Computed values

formula & system & functional & remark & result \\
\hline
β-Si3N4(0001) termination carrying 6.0 NH2 + 6.0 NH per nm² & C atom (in a molecule with no bond to the surface; bonded to 3 H and N; one of 8 alike) of intact adsorbed Hf(NMe2)4, surface coverage 0.67 nm⁻² & HSE06 ΔSCF on r2SCAN+rVV10 geometries & its lab check passed, but had no case like this & binding energy E_b of the carbon 1s level with respect to the vacuum level of the surface without adsorbates (calibrated to one measured line) 290.32 eV \\
amorphous Al2O3 bearing 7.2 fluorine atoms per square nanometer & C atom (in CF; bonded to F, and to O and Al of the surface) of reacted CF2 (split into CF (on Al and O) and F (on Al)), surface coverage 0.90 nm⁻² & HSE06 ΔSCF on r2SCAN+rVV10 geometries & its lab check passed, but had no case like this; one small patch, and a learned potential made the glass; the surface is metastable, as it has a lower form; other products may be lower; less sure, as electrons probably drifted into a level that the hole pulls down & binding energy E_b of the carbon 1s level with respect to the vacuum level of the surface without adsorbates (calibrated to one measured line) 296.26 eV \\
hydroxylated monoclinic ZrO2(-111), with 4.5 bridging OH per nm² & C atom (bonded to 3 H and C; one of 4 alike) of intact adsorbed SiH3(NiPr2), coverage 0.75 per nm² & PBEsol ΔSCF on r2SCAN+rVV10 geometries & its lab check passed, but had no case like this; a bond of the surface opens & binding energy E_b of the carbon 1s level with respect to the vacuum level of the surface without adsorbates (calibrated to one measured line) 289.04 eV \\
α-cristobalite SiO2(101) with 2.4 OSiMe3 and 2.4 OH per nm² & C atom (in a molecule with no bond to the surface; bonded to 3 H and C; one of 4 alike) of intact adsorbed Zr(NEtMe)4, coverage 0.61 per nm² & HSE06 ΔSCF on r2SCAN+rVV10 geometries & its lab check passed, but had no case like this; one of several forms of this termination & binding energy E_b of the carbon 1s level with respect to the vacuum level of the surface without adsorbates (calibrated to one measured line) 289.49 eV \\
clean Ge(100)-p(2×2) with buckled dimers & C atom (in C2H6N; bonded to 3 H and N; one of 2 alike) of the adsorbed product of the step Hf(NMe2)3* → Hf(NMe2)2* + NMe2* (earlier: Hf(NMe2)4 dissociates at its bond to NMe2), surface coverage 0.78 nm⁻² & r2SCAN ΔSCF on r2SCAN+rVV10 geometries & its lab check passed, but had no case like this; the product may have lower forms & binding energy E_b of the carbon 1s level with respect to the vacuum level of the surface without adsorbates (calibrated to one measured line) 290.15 eV \\
bare (110)-oriented tungsten surface & C atom (bonded to 3 H and N; one of 8 alike) of intact adsorbed Ti(NMe2)4, surface coverage 0.88 nm⁻² & PBEsol ΔSCF on r2SCAN+rVV10 geometries & its lab check passed, but had no case like this; at best metastable, as a reacted form is lower; the hole is probably overscreened in this small cell; a charge-transfer final state, so the main line may lie higher & C 1s binding energy (referenced to the Fermi level, calibrated to one measured line) 286.10 eV \\